Calculated properties

With detailed balance with unit sticking on optB88-vdW//rev-vdW-DF2, we obtain for SiBr2I2 adsorbed on Mo/Si-terminated tetragonal MoSi2(110) (remark: the same calculation in rev-vdW-DF2 missed its lab check on binding energies) a log₁₀ of the desorption rate coefficient in s⁻¹ at 200 °C of -13.8, a log₁₀ of the desorption rate coefficient in s⁻¹ at 300 °C of -8.4 and a log₁₀ of the desorption rate coefficient in s⁻¹ at 400 °C of -4.7.

With r2SCAN+rVV10, we obtain for a surface Ta atom (bonded to 10 Ta, and to Cl of the adsorbate; 0.1 Å above the adsorbate-free surface's top heavy atom; one of 6 alike) beside reacted Cl2 (split into 2 × Cl (on Ta)) on adsorbate-free Ta(110) (coverage 0.81 per nm²) (remark: other products may be lower) a min. Ta-Ta bond distance of 2.79 Å, a d_max(Ta–Ta) of 3.47 Å and a r(Ta_surf–Cl_ads) of 2.55 Å.

Calculations on a shorted metal-ferroelectric-metal structure of Pca2_1 Hf₀.₅Zr₀.₅O₂(001) with Ta-terminated TaN(111) as top and bottom electrodes (8 cation planes thick, ordered alloy, rock-salt TaN strained to fit the film, abrupt single-domain model, polarization counted from cubic fluorite) with PBEsol on r2SCAN+rVV10 geometries (remark: not checked against measurements; an electrode reconstructed) yield an out-of-plane electric field Ez inside the film (negative if antiparallel to P) of 4.3 MV/cm.

With PBEsol on HSE06 geometries, we obtain for S on the N site complexed with Sc on the Al site (S_N–Sc_Al) in Al1 N1 (charge 0, spin 1/2, about Cs symmetry, nucleus: N with 3 Al at 1.83 to 1.85 Å and 1 Sc at 2.14 Å, 2.14 Å from the atom with the most spin) an a_iso(¹⁴N) of 0.08 MHz, an axial part b of the ¹⁴N hyperfine interaction (A∥ = a_iso + 2b) of 1.14 MHz, a ¹⁴N NQCC of -0.70 MHz and a net spin within the atom's Voronoi cell of 0.032 electrons.

With HSE06, we obtain for Li on the Ga site (Li_Ga) in Ga1 P1 (net spin 1 μB at charge -1 and 0 μB at charge -2) (remark: from an extrapolated curve; such values missed their lab check) a Franck–Condon relaxation energy in charge state -1 after a vertical transition from charge state -2 of 0.14 eV and a Huang–Rhys factor in charge state -1, starting from the geometry of charge state -2 of 7.8.

With r²SCAN, we obtain for an O atom (bonded to 3 In and 1 Ga; 3.80 Å from the defect) at interstitial H (charge -1; as H on metal; nearest metals Zn at 1.6 Å, In at 2.0 Å, In at 2.7 Å, Ga at 3.1 Å and In at 3.4 Å) in amorphous multicomponent oxide with In, Ga and Zn cations in a mole ratio of 3:1:1 (remark: such values missed their lab check; a learned potential made the glass; usually not the lowest form at this charge) a C_Q(¹⁷O) of 2.23 MHz and a ηQ of 0.74.

With harmonic transition-state theory on rev-vdW-DF2, we obtain for dissociation of adsorbed HI into adsorbed H and I on Al-terminated Al₃Ta(110) precovered with 6.5 I per nm² (1.4 nm² cell) (remark: this method missed its lab check on clean surfaces' barriers; the layer has a lower arrangement that the search missed) a log₁₀ of the forward rate constant kf (s⁻¹) at 200 °C of 6.0, a log₁₀ of the forward rate constant kf (s⁻¹) at 300 °C of 7.1, a log₁₀ of the forward rate constant kf (s⁻¹) at 400 °C of 7.9 and a common logarithm of the reaction probability per surface collision from the gas phase at 300 °C, layer blocking not included of -5.4.

Calculations on near-interface trivalent silicon (two Si back bonds, one O back bond), HfSiO₄ on Si(001) (0.7 Å into the Si from interface 1, the upper (001) face of Si against HfSiO4, total charge 0, reaction: Si-H + HCl → Si-Cl + H2) with r2SCAN + transition-state theory with a kT/h prefactor (remark: one path at one site in one model; not checked against measurements) yield a lg(kf/s⁻¹), ZPE-corrected, at 125 °C of 4.6 and a lg(kf/s⁻¹), ZPE-corrected, at 400 °C of 8.2.

Calculations on an ordered monolayer of the carboxylic acid C13H10O2 (R-COOH → RCOO* + H*, R = biphenyl-4-yl, H* on a surface anion) on pristine GaN(101̄0) (4.06 molecules per nm², 2 per cell) with r2SCAN+rVV10 on rev-vdW-DF2 geometries (remark: not checked against measurements) yield an average reaction energy per adsorbate (uncoated surface and gas as reference, negative = favourable) of -4.09 eV.

Calculations on a vacant O site near the interface of orthorhombic-phase HfO₂(100) on amorphous SiO₂ (3.0 Å into the orthorhombic HfO2 from interface 1, at a site bonded to 4 Hf) with HSE06 (remark: one site in one model) yield a net spin moment of the cell at charge +2 of 0.00 Bohr magnetons and a smallest Hf-Hf interatomic distance across the vacant site (charge state +2) of 3.64 Å.

Calculations on V adatom on a free-standing 1T-TiS₂ monolayer with a nearest-neighbour S divacancy across the layer, one vacancy in the top and one in the bottom face with HSE06+rVV10 on r2SCAN+rVV10 geometries (remark: not checked against measurements; the empty opening is metastable; assumes that the spin changes freely; a lower state that displaces an atom of the sheet isn't counted) yield an energy barrier for passing through the monolayer from its lowest-energy site of 1.17 eV.

Calculations on one impact of a neutral 50 eV Ar atom on H-terminated Si(100)-(2×1) (one H per dimer atom) (incident along the normal, aimed at a point 0.1 Å from the middle of the widest gap between the top atoms, on a line that passes 1.91 Å from Si 1.2 Å below the top and 0.15 Å from Si 2.5 Å below the top, slab at 0 K, depths below the host's highest atom, negative above it) with r2SCAN molecular dynamics (remark: the slab is thin for this impact; one trajectory, not a mean) yield a projectile depth at 26.9 fs of 1.12 Å, a projectile depth at 29.2 fs of 1.34 Å, a projectile depth at 120.6 fs of 2.81 Å, a projectile depth at 246 fs of 3.40 Å, a projectile depth at 413.2 fs of 3.71 Å and a projectile depth at 538.6 fs of 3.19 Å.

With HSE06 + one-dimensional multiphonon theory, we obtain for an interstitial H atom complexed with an interstitial O atom (Hᵢ–Oᵢ) in 4H-SiC (net spin 1 μB at charge 0 and 0 μB at charge -1, in a metastable form at charge 0) (remark: one charge is never the lowest (negative U); from an extrapolated curve; other routes probably dominate; such values missed their lab check badly, and real capture can be far faster) a direct multiphonon hole capture cross-section at 300 K, charge state -1 of 9.2e-15 cm², a direct multiphonon hole capture cross-section at 150 K, charge state -1 of 1.8e-14 cm², a direct multiphonon hole capture cross-section at 450 K, charge state -1 of 6.3e-15 cm², a hole trapping coefficient at 300 K via direct multiphonon emission, trap charge state -1 prior to capture of 8.4e-08 cm³/s and an apparent activation energy Eσ for hole capture at charge -1, from the cross-section near 300 K of -0.02 eV.

Calculations on an interstitial As atom (Asᵢ) in zincblende ZnS (in the growth that favours it most, with chemical potentials relative to the elements of 0 eV for As) with r2SCAN with HSE06 band edges + a polaron self-interaction correction (remark: a lower state may be missing; not checked against measurements) yield a defect formation energy at the valence band maximum (q = 0) of 4.26 eV and a formation energy ΔEf with the Fermi level at the center of the bandgap of 4.26 eV.

Calculations on the reaction Sc(N(CH3)2)3* → Sc(N(CH3)2)2* + N(CH3)2* on Al/Sc-terminated Al3Sc(111) precovered with 3.4 N(CH3)2 per nm² (2.03 nm² cell) with harmonic transition-state theory on optB88-vdW//rev-vdW-DF2 (remark: the same calculation in rev-vdW-DF2 missed its lab check on clean surfaces' barriers; the layer rearranges into a higher form than its reference, and a lower one may exist; an adsorbed state may be short-lived; may be too fast, as any rise to the separated fragments isn't counted) yield a log₁₀ of the forward rate constant kf (s⁻¹) at 200 °C of 1.5, a log₁₀ of the forward rate constant kf (s⁻¹) at 300 °C of 3.5 and a log₁₀ of the forward rate constant kf (s⁻¹) at 400 °C of 4.9.

Calculations on the band of the Si-O stretch of OH bonded to Hf and Si (one mode per cell) at the reacting site after the step Hf-O-H* + SiCl4 → Hf-O-SiCl3* + HCl (earlier: HfCl4 binds at O-H and loses Cl as HCl, then H2O replaces the grafted group's Cl with OH, releasing HCl (three times)) on OH-terminated α-cristobalite SiO₂(101) with 4.9 single Si-OH groups per nm² (1.6 nm² cell) with r2SCAN+rVV10 (remark: not checked against measurements; the product may have lower forms) yield an IR intensity per cell with the field normal to the surface of 52 km/mol.